Simulation summary

Sb2S3 (antimony sulfide) (#11), 2D sheet, 3 layers thick
functional: HSE06+D3(BJ)
calculated min. direct gap: 1.540 eV
harmonic mean of the directional hole effective masses: 0.206 m_0
measured: bulk Sb2S3 (Pnma): smallest direct gap = 1.72 eV (single crystal, direct, optical absorption)

Ti2SiAsTe2, neutral As on the Ti site in a sheet, periodic cell with 24 atoms
functional: HSE06
remark: doubtful
work function Φ: 4.65 eV

Ba3Y4O9 (#146), Y-site Au (site 4 of 4), 25% Au-doped
functional: PBEsol
remark: doubtful
cell length c: 25.24 Å
average distance from the dopant site to its 6 nearest neighbors: 2.209 Å
change in average atomic volume: -2.141 %

TiCo4Al3 (#139), neutral vacant Ti site, 32-atom supercell, elemental reference states
functional: r2SCAN
formation energy E_f: 3.83 eV

CoNiIr2 (#123)
functional: PBEsol
net spin moment: 0.44 Bohr magnetons per atom

(100)-oriented Pt4NiCu5 surface (#12), 13.0 Å slab
functional: HSE06
density of states N(E) averaged over approximately EF ± 0.2 eV: 0.282 states/eV per atom
degree of spin polarisation around EF: -14.72 %
maximum local spin moment: 1.410 μ_B

(010)-oriented Pd2Se3 surface (#60), 9.8 Å slab
functional: PET-OMAD-S (machine-learned potential)
E_surf: 0.66 J/m2

CuAl2O4 (Fd-3m), Na substituting for Cu, 1 in 4
functional: PBEsol
a-axis length: 8.128 Å
average distance from the dopant site to its 4 nearest neighbors: 2.064 Å
change in average atomic volume: 1.794 %

Sc4In3N7 (Imm2), neutral N vacancy (site 1 of 7), 28-atom cell, from the pure elements
functional: r2SCAN
formation energy E_f: 2.60 eV

NbW4Mo (P3m1), (11-20) surface, 6.7 Å film
functional: r2SCAN+SOC
remark: doubtful: it includes the strain energy of another functional's geometry
E_surf: 3.38 J/m2

SrTiIr (P4/nmm), Mo substituting for Ti, 1 in 8
functional: LDA
remark: doubtful: it includes the strain energy of another functional's geometry
energy of substitution: 1.23 eV

Cs4BaSrCd2As4 (I-42m)
functional: PBEsol
volume: 35.4 Å3/atom